Compound; Case; Functional; Remark; Ionisation energy [eV]
antimony telluride; two-dimensional crystal, isotropic in-plane strain of -1%; HSE06@PBE; -; 5.06
SnSc2Te4; two-dimensional crystal; LDA; -; 5.38
PbFI; two-dimensional crystal, isotropic in-plane strain of -1.5%; HSE06; -; 7.13
chromium(III) chloride; two-dimensional crystal; revTPSS; -; 7.12
TiSTe; two-dimensional crystal, uniaxial strain of +2% parallel to the shortest primitive vector; BLYP; doubtful; 4.69
ZrSSe; two-dimensional crystal; r2SCAN; doubtful; 6.21
WMoS4; two-dimensional crystal; PBEsol; -; 5.86
SnSiS2Se2; sheet; PBEsol; doubtful; 5.67
In5GaSe6; two-dimensional crystal, isotropic in-plane strain of +1.2%; TPSS; doubtful; 5.96
tin dioxide; two-dimensional crystal, uniaxial ΔL/L_0 = +1% along the in-plane direction orthogonal to a shortest lattice vector; HSE06; -; 9.59
KBiCl4; sheet; HSE06@PBE; -; 8.05
BiSbTe3; two-dimensional crystal, isotropic in-plane strain of +1.5%; HSE06@PBE; doubtful; 5.31